Simulation summary

crystal, space group, system, functional, remark, result
Sn4Ba, No. 191, -, "r²SCAN, from the optical spectrum", -, "ω_p,intra 4.94 eV"
sodium tetrathiovanadate, No. 217, -, r²SCAN+rVV10, -, total magnetic moment per atom 0.00 Bohr magnetons per atom
cadmium selenocyanate, No. 14, "gap: HSE06, wavelength: 589, thickness: 500", "r²SCAN with independent particles and HSE06's gap, where absorption reaches 1 per μm", -, absorption onset (α = 1 μm⁻¹) 4.10 eV
SnRh2Li, No. 225, -, GGA-PBEsol, -, resistivity of a square wire of width 8 nm at 300 K 19.3 micro-ohm cm
CdAc2Tl2Se5, No. 156, -, r2SCAN meta-GGA, -, atomic volume 33.5 A^3/atom
CuYTe2, No. 156, -, r2SCAN meta-GGA, -, hydrostatic piezoelectric coefficient d_h 2.8 pC/N; minimum principal piezoelectric strain coefficient for a field along the polar axis -0.1 pC/N; maximum shear-mode piezoelectric charge coefficient 8.2 pC/N; maximum thickness-shear electromechanical coupling coefficient k² 1.0 %
Cu3NiYLu5, No. 99, -, r2SCAN meta-GGA, the magnetic order is undecided, largest site-resolved magnetic moment 0.20 μB; saturation magnetic polarisation J_s 0.00 T; abs((N_↑ − N_↓)/(N_↑ + N_↓)) at E_F 0.0 %; energy of the lowest non-ferromagnetic order relative to the ferromagnetic state -0.8 meV per magnetic atom
Laves phase Cu3Mg2Si, -, -, r2SCAN meta-GGA, -, total magnetic moment per atom 0.00 Bohr magnetons per atom